Calculated properties

* rhombohedral Tl₃CrNp₃Se₈ (R3̄m): r²SCAN+rVV10 magnitude of the Cr spin magnetic moment with spin-orbit coupling 3.10 μB, magnitude of the Np spin magnetic moment with spin-orbit coupling 3.33 μB
* trigonal RbSnVBr₆ (P312): r²SCAN+U+rVV10 magnitude of the Sn spin magnetic moment with spin-orbit coupling 0.17 μB, magnitude of the V spin magnetic moment with spin-orbit coupling 2.40 μB
* tetragonal ZrTaVO₆ (P4₂nm): r²SCAN+U magnitude of the V spin magnetic moment with spin-orbit coupling 1.55 μB
* cubic MnCoIrGe (F4̄3m): r2SCAN magnitude of the Mn spin magnetic moment with spin-orbit coupling 3.47 μB, magnitude of the Co spin magnetic moment with spin-orbit coupling 1.49 μB, magnitude of the Ir spin magnetic moment with spin-orbit coupling 0.19 μB, net spin magnetic moment including spin–orbit interaction 5.02 μB per formula unit
* trigonal Ce₂NpO₆ (P3̄m1): r²SCAN+U magnitude of the Np spin magnetic moment with spin-orbit coupling 2.51 μB, net spin magnetic moment including spin–orbit interaction 2.86 μB per formula unit
* Pa3IBr7 (P3m1): r²SCAN+rVV10 magnitude of the Pa spin magnetic moment with spin-orbit coupling 1.10 μB, net spin magnetic moment including spin–orbit interaction 4.86 μB per formula unit
* tetragonal Hf₂MoCo (P4/mmm): r2SCAN magnitude of the Co spin magnetic moment with spin-orbit coupling 1.14 μB
* rhombohedral Rb₂U₃TcO₁₂ (R3̄m): r2SCAN magnitude of the Tc spin magnetic moment with spin-orbit coupling 1.57 μB, net spin magnetic moment including spin–orbit interaction 2.96 μB per formula unit